Simulation summary

At the transition-state theory on r2SCAN+rVV10 level, the etch step (*Si)GeCl3 + *Si-Cl → *Si-*Si + GeCl4(g), where the two that stay were already bonded before the step (GeCl4 leaving, with a neighbour's Cl; once the site has reacted with 2 HCl) on chlorine-passivated Si0.5Ge0.5(100)-2×1 surface with a single Cl bonded to every dimer atom (at the Ge atom initially coordinated to three Cl at 2.15, 2.15 and 2.15 Å and one Si at 2.43 Å, breaking the 2.43 Å bond, 1.22 nm² supercell) (remark: this method missed its lab check on barriers; includes the strain of a crowded layer; one random arrangement of the alloy) shows a log10 of the rate constant of crossing the barrier in s⁻¹ (25 °C) of -17.3, a log10 of the rate constant of crossing the barrier in s⁻¹ (250 °C) of -3.9 and a log10 of the rate constant of crossing the barrier in s⁻¹ (600 °C) of 3.3. According to ωB97X-D3(BJ), gaseous SbCl3(NHMe2) (name: trichloro(dimethylamine)antimony) has a Hirshfeld charge on the Sb atom of 0.45 e, a least positive Hirshfeld charge on one Cl atom of -0.25 e, a most positive Hirshfeld charge on one Cl atom of -0.18 e and a Hirshfeld charge on the dimethylamine ligand of 0.18 e. According to PBEsol, Ga_Mo at the 71° mixed 1/2⟨111⟩ dislocation in molybdenum in Im-3m, no. 229 (1/2⟨111⟩(110) slip system, dislocation line along ⟨111⟩, one defect every 8.1 Å along the dislocation) has a distance from Ga to its nearest atom (at the core) of 2.49 Å, a Löwdin charge of Ga (at the core) of -0.84 e, a distance of its best site from the core's centre of 1.3 Å and an excess Voronoi volume of its best site in the clean core of -3.4 %. According to r²SCAN, a single-layer NbOI2 sheet with the NbOI2-type lattice (uniaxially strained by +4% along the halide-bridged axis, chain direction fixed, relaxation started from a polar structure) (remark: not checked against measurements) has a valence band maximum relative to the vacuum above of -5.475 eV and a conduction band minimum relative to the vacuum above of -4.435 eV.